Calculated properties

epitaxial Cu strained to the in-plane lattice of Pt(110)
functional: PBEsol
remark: the same calculation in r2SCAN+rVV10 missed its lab check on wetting; two layers have merged into one denser, buckled layer
layer 3 addition energy per atom, relative to the equilibrium bulk metal: -0.10 eV